Simulation summary

monoclinic In3AsSb2 in No. 12 was studied in r²SCAN+D4, where its V/N equals 26.9 A^3/atom. Within PBEsol, Ca2RuAgO6 in R3 is found to have a maximum local spin moment of 0.703 Bohr magnetons. Within r2SCAN, a neutral Zn vacancy (site 3 of 3) in Rh3Zn2Al in Cmmm (36-atom cell) is found to have a mean radial shift ⟨Δr⟩ of the defect's first neighbours (negative if inward) of -0.036 angstrom and a maximum host-atom displacement of 0.046 angstrom. A N_{S} center (site 2 of 3) in orthorhombic Ag2GeSbS4 in No. 31 (on 1 of 16 sublattice sites) was studied in r2SCAN (remark: doubtful: the cells may differ in a second way, such as a distortion that only some of them made, so their differences needn't come from the stated change), where its energy of substitution equals 1.18 eV. A (100) slab of orthorhombic Ga5Co2Sr in No. 71 (4.0 Å thick film) was studied in r2SCAN, where its work function Φ equals 3.28 eV. monoclinic ZrHf2ScN4 in No. 10 was studied in SG4, where its mean density of states in a window of roughly ±0.4 eV centred on EF equals 0.288 states/eV per atom. A neutral V_{Ge} center (site 11 of 15) in triclinic Ge15C in No. 1 (32-atom supercell) was studied in GFN1-xTB (tight binding), where its mean density of states in a window of roughly ±0.4 eV centred on EF equals 0.312 states/eV per atom. Within BLYP, a neutral V_{Bi} center in monoclinic Bi2LaLi2Na in No. 12 (24-atom supercell) (remark: doubtful: the moment doesn't fit the electron count, so bands are partly filled on this k-mesh) is found to have a theoretical largest energy gap near the Fermi level of 0.331 eV and a theoretical electronic gap between occupied and empty levels of 0.000 eV. orthorhombic Ni2CoMo2Si4 in No. 44 was studied in r2SCAN, where its Debye temperature ΘD from the average sound velocity equals 469.0 K. Within PBEsol, monoclinic Zn3CdSTe3 in No. 8 is found to have a V/N of 27.1 A^3/atom. Within HSE06, orthorhombic RhMnP in No. 62 (remark: doubtful: it includes the strain energy of another functional's geometry) is found to have an E_f of -0.78 eV per atom. Within r²SCAN+SOC, a (110) slab of orthorhombic AuRh2La2 in No. 65 (3.8 Å thick film) is found to have a work function Φ of 2.67 eV. Within r2SCAN, tetragonal Ni4Fe in No. 87 is found to have a compression modulus of 210 GPa. A (001) slab of orthorhombic Al5Fe in No. 51 (6.9 Å thick film) was studied in r2SCAN, where its surface energy γ equals 1.32 J m⁻². A neutral V_{P} center in rock salt scandium phosphide (32-atom host supercell, P-rich regime) was studied in optB88-vdW (remark: doubtful: it includes the strain energy of another functional's geometry), where its E_f equals 3.22 eV. Within MS-PBEl, tetragonal Pd8Ti in No. 139 (remark: doubtful: it includes the strain energy of another functional's geometry) is found to have an E_f of -0.38 eV per atom. orthorhombic WTaHf2Si2 in No. 31 was studied in MACE-MPA-0 (machine-learned potential), where its E_f equals -0.68 eV per atom. Within PBEsol+D3(BJ), a (100) slab of tetragonal BaSe2S in No. 113 (14.1 Å thick film) (remark: doubtful: it includes the strain energy of another functional's geometry) is found to have a surface energy γ of 0.63 J m⁻². A neutral H_{i} center in orthorhombic Ta2TiZrSi8 in No. 38 (36-atom supercell) was studied in HSE12, where its mean density of states in a window of roughly ±0.4 eV centred on EF equals 0.322 states/eV per atom. Within PBEsol, orthorhombic CrZrVHfN4 in No. 25 is found to have a compression modulus of 261 GPa. Within r2SCAN, hexagonal Au3Ge in No. 194 (remark: doubtful: it includes the strain energy of another functional's geometry) is found to have an E_f of 0.15 eV per atom. A neutral V_{Ge} center (next to 4 Sn) in tetragonal SnGe in No. 115 (32-atom host supercell, Ge-rich regime) was studied in r²SCAN+rVV10 (remark: doubtful: it includes the strain energy of another functional's geometry), where its E_f equals 1.36 eV. Within vdW-DF2, a (100) slab of orthorhombic AIS (3.5 Å thick film) is found to have a theoretical VBM–CBM gap of 1.93 eV. Experimentally, bulk AgInS2 (orthorhombic, Pna21) has a band gap of 1.96 eV (single crystal). monoclinic Bi2Sr2O4BrCl in No. 6 was studied in r2SCAN, where its E_f equals -2.21 eV per atom. Within r²SCAN+D3(BJ)-ATM, a sheet of WMo3ReS10 in Cm (2 layers) is found to have a cleaving energy of 0.33 J m⁻². Within r2SCAN, a P_{O} center (4-fold site) in monoclinic Ni2La2O5 in No. 15 (on 1 of 20 sublattice sites) is found to have an a of 8.738 angstrom, a cell length b of 7.300 angstrom, a length of lattice vector c of 7.371 angstrom, a mean distance between the dopant and its 2 nearest neighbours of 2.081 angstrom and a ΔV/V (per-atom volumes) of 2.934 %. Within r2SCAN, orthorhombic Ni3CoRu4 in No. 44 is found to have a V/N of 12.2 A^3/atom. orthorhombic Ni4Pd5 in No. 71 was studied in MACE-MPA-0 (machine-learned potential), where its E_f equals 0.03 eV per atom. rhombohedral BaB2PbO6 in No. 148 was studied in HSE06, where its theoretical largest energy gap near the Fermi level equals 3.696 eV and its theoretical electronic gap between occupied and empty levels equals 3.696 eV. A (10-10) slab of hexagonal AlTi2 in No. 189 (8.7 Å thick film) was studied in SG4, where its work function Φ equals 3.35 eV. An Ag_{Pt} center (11-fold site) in tetragonal ZnPt7Si2 in No. 139 (on 1 of 21 sublattice sites) was studied in r2SCAN, where its energy of substitution equals 0.79 eV. A neutral As_{P} center (site 3 of 5) in monoclinic Nb7TaAsP7 in No. 3 (32-atom supercell) was studied in r2SCAN, where its mean density of states in a window of roughly ±0.4 eV centred on EF equals 0.223 states/eV per atom.